{"formula": "α-cristobalite SiO2(101) with 4.9 Si-H per nm²", "case": "etch step (*O)3SiH + HF(g) + NH3(g) → (*O)3SiF + H2(g) + NH3(g) (HF replacing H, with NH3 as the proton's relay), 1.63 nm² cell", "xc": "RPBE//r²SCAN+rVV10", "remark": "r2SCAN+rVV10 missed its lab check on barriers; a higher saddle may lie on the way; the saddle covers only a later part of the step", "Ea (from the adsorbed state) [eV]": 0.91, "TS energy relative to isolated reactants [eV]": 0.58}
{"formula": "otherwise clean Si0.75Ge0.25(001)-2×1", "case": "reaction H* + H* → H2(g) (recombinative desorption) at neighbouring atoms of two dimers in one row (Si-H and Si-H), 2.41 nm² cell", "xc": "RPBE//r²SCAN+rVV10", "remark": "r2SCAN+rVV10 missed its lab check on barriers; one random arrangement of the alloy", "reaction barrier [eV]": 1.80, "backward barrier from the adsorbed products [eV]": 0.38}
{"formula": "amorphous Si3N4 surface with 4.3 NH2 nm⁻² and 4.3 NH nm⁻²", "case": "reaction N-H* + PCl3 → N-PCl2* + HCl, lateral cell area: 1.16 nm²", "xc": "ωB97M-V//r²SCAN+rVV10", "remark": "r2SCAN+rVV10 missed its lab check on barriers; its edge-sharing tetrahedra may be unusually reactive; one patch of a glass that a learned potential made; the adsorbed molecule has a nearly broken bond; the slab has a lower form", "activation barrier relative to the adsorbed state [eV]": 0.56}
{"formula": "H-covered Ru(0001) (1 ML, fcc sites)", "case": "reaction HfCp(NMe2)3 → C11H22HfN3* + H* (by C-H scission; HfCp(NMe2)3 = (cyclopentadienyl)tris(dimethylamido)hafnium), lateral cell area: 1.01 nm²", "xc": "rev-vdW-DF2//r²SCAN+rVV10", "remark": "r2SCAN+rVV10 missed its lab check on barriers; a lower, reacted state exists", "activation barrier relative to the adsorbed state [eV]": 1.20}
{"formula": "4H-SiC(000-1) with bilayer-height steps and H termination away from the reaction site", "case": "reaction SiH3* + H* → SiH2* + H2(g) (elimination from an adsorbed fragment; the group's H leaves with the other site's H) at an atom of a step's edge and the lower terrace's nearest (Si-SiH3 and C-H), 2.62 nm² slab cell", "xc": "rev-vdW-DF2//r²SCAN+rVV10", "remark": "not checked against measurements", "reaction barrier [eV]": 2.97, "backward barrier from the adsorbed products [eV]": 2.27}
{"formula": "Si(100)-(2×1):Cl with one Cl on each dimer atom", "case": "etch step (*Si)2(*SiCl)SiCl → the surface without it + SiCl2(g) (SiCl2 leaving, with its neighbour's Cl), lateral cell area of 1.18 nm²", "xc": "RPBE//r²SCAN+rVV10", "remark": "r2SCAN+rVV10 missed its lab check on barriers; for the first to leave a perfect terrace", "activation energy Ea [eV]": 4.40, "backward barrier from the adsorbed product state [eV]": -0.01}
{"formula": "Ge(100)-(2×1):H with one H per dimer atom", "case": "reaction Ge2H6 → GeH2(GeH3)* + H*, lateral cell area: 1.28 nm²", "xc": "r²SCAN+rVV10", "remark": "this method missed its lab check on barriers", "activation barrier relative to the adsorbed state [eV]": 1.94, "ETS relative to the separated reactants [eV]": 1.56}
{"formula": "hydrogenated amorphous silicon carbon nitride (SiCN:H) with 39 at.% H (model composition Si36N22C28H54)", "case": "reaction Si-N + HBr → Si-Br + H-N of one molecule with one Si-N bond, one site chosen for a low-lying TS, bond length 1.76 Å, attacked Si neighbors: 1 H + 1 N + 2 C, leaving N neighbors: 3 Si, angles to the bond: 112°, 128°", "xc": "rev-vdW-DF2 on r²SCAN+rVV10 geometries", "remark": "barely checked against measurements; the glass is a bond-switching model; probably about 0.2 eV too low, to judge by coupled cluster on molecules; the molecule is no longer intact at the start; a higher saddle may lie on the way", "ΔE‡ relative to the molecule's lowest minimum beside the bond [eV]": 0.70}
{"formula": "otherwise H-saturated Si(001)(2×1)", "case": "reaction Cl* + H* → HCl(g) (recombinative desorption) at neighbouring atoms of two dimers in one row (Si-Cl and Sn-H), 2.36 nm² slab cell", "xc": "rev-vdW-DF2//r²SCAN+rVV10", "remark": "r2SCAN+rVV10 missed its lab check on barriers; the saddle may be that of another motion", "reaction barrier [eV]": 1.93, "backward barrier from the adsorbed products [eV]": 0.03, "effective energy barrier including the desorption step (largest climb from any state to any later state) [eV]": 2.21}
{"formula": "clean W(110) surface", "case": "reaction C6H6N* + H2O → aniline + OH* at a full inhibitor layer of aniline (bound by aniline → C6H6N* + ½ H2; 2.0 per nm²), lateral cell area: 1.48 nm²", "xc": "rev-vdW-DF2//r²SCAN+rVV10", "remark": "r2SCAN+rVV10 missed its lab check on layers' densities and losses; a higher saddle may lie on the way; includes a rearrangement of the surface; the saddle covers only part of the step; the top comes before the co-reactant splits", "activation barrier relative to the adsorbed state [eV]": 0.59}
{"formula": "TiN(111), with a full layer of O in the places of the next N, and H on one O in three, carrying the product of Mo(CO)6 → Mo(CO)5* + CO", "case": "reaction Mo(CO)5* + H2 → MoH(CO)5* + H* (with that H on an atom that held the fragment), 0.93 nm² cell", "xc": "RPBE//r²SCAN+rVV10", "remark": "not checked against measurements; the precursor's own reaction is doubtful; the saddle may be that of another motion", "activation barrier relative to the adsorbed state [eV]": 0.27, "ETS relative to the separated reactants [eV]": 0.31}
{"formula": "amorphous HfO2 surface with an OH density of 6.7 nm⁻²", "case": "reaction Mo(CO)6 → Mo(CO)5* + CO, lateral cell area: 1.19 nm²", "xc": "HSE06-D3(BJ)//r²SCAN+rVV10", "remark": "r2SCAN+rVV10 missed its lab check on barriers; one patch of a glass that a learned potential made", "activation barrier relative to the adsorbed state [eV]": 1.21, "ETS relative to the separated reactants [eV]": 0.24}